NaTlReBr6 (P-31c) / r²SCAN+rVV10 / modulus of the Re atomic spin moment with SO coupling 1.91 Bohr magnetons
NpNbO4 (C2/c) / DFT-r2SCAN / modulus of the Np atomic spin moment with SO coupling 3.23 Bohr magnetons
ScTaNbO6 (P42nm) / DFT-r2SCAN / modulus of the Nb atomic spin moment with SO coupling 0.43 Bohr magnetons
K3PuBr6 (R-3) / r²SCAN+U / modulus of the Pu atomic spin moment with SO coupling 4.65 Bohr magnetons / net spin moment μS from a spin-orbit calculation 4.86 μB per formula unit
Ba2LuUO6 (Fm-3m) / r²SCAN+U / modulus of the U atomic spin moment with SO coupling 0.83 Bohr magnetons
FrAmS2 (R-3m) / r²SCAN+rVV10 / modulus of the Am atomic spin moment with SO coupling 5.67 Bohr magnetons / net spin moment μS from a spin-orbit calculation 5.84 μB per formula unit
K3FeOs2O9 (P-3m1) / r²SCAN+U / modulus of the Fe atomic spin moment with SO coupling 3.94 Bohr magnetons / modulus of the Os atomic spin moment with SO coupling 0.41 Bohr magnetons
Ba2Pt3RuO12 (R-3m) / DFT-r2SCAN / modulus of the Pt atomic spin moment with SO coupling 0.04 Bohr magnetons / modulus of the Ru atomic spin moment with SO coupling 0.99 Bohr magnetons / net spin moment μS from a spin-orbit calculation 1.55 μB per formula unit
Yb6RuO12 (R-3) / DFT-r2SCAN / modulus of the Yb atomic spin moment with SO coupling 0.91 Bohr magnetons / modulus of the Ru atomic spin moment with SO coupling 1.65 Bohr magnetons / modulus of the O atomic spin moment with SO coupling 0.14 Bohr magnetons / net spin moment μS from a spin-orbit calculation 9.44 μB per formula unit
Yb3AuO6 (P-1) / DFT-r2SCAN / modulus of the Yb atomic spin moment with SO coupling 0.84 Bohr magnetons
CuNpF6 (P-1) / DFT-r2SCAN / modulus of the Cu atomic spin moment with SO coupling 0.76 Bohr magnetons / modulus of the Np atomic spin moment with SO coupling 2.38 Bohr magnetons / net spin moment μS from a spin-orbit calculation 1.88 μB per formula unit
K2MnAuBr6 (I4/m) / r²SCAN+U+rVV10 / modulus of the Mn atomic spin moment with SO coupling 4.40 Bohr magnetons / modulus of the Au atomic spin moment with SO coupling 0.33 Bohr magnetons / net spin moment μS from a spin-orbit calculation 4.01 μB per formula unit